We ran r²SCAN+rVV10 on r²SCAN geometries on decohesion at a (111) layer of germanium atoms substituting for silicon in cobalt disilicide (CoSi2) (#225) (C1 fluorite type, Ge density 2.05 nm⁻² (1/4 planar primitive cells), cell kept neutral, split between atomic planes 1.53 Å apart, Si as the outermost layer on each side) (remark: not checked against measurements) and found that its E_seg per Ge atom (bulk → relaxed cleavage surface, negative values weaken cohesion) is -0.67 eV, its relative change in relaxed cleavage energy compared with the pristine crystal is -5.7 % and its relaxed work of separation W_sep (both surfaces combined) is 3.62 J/m².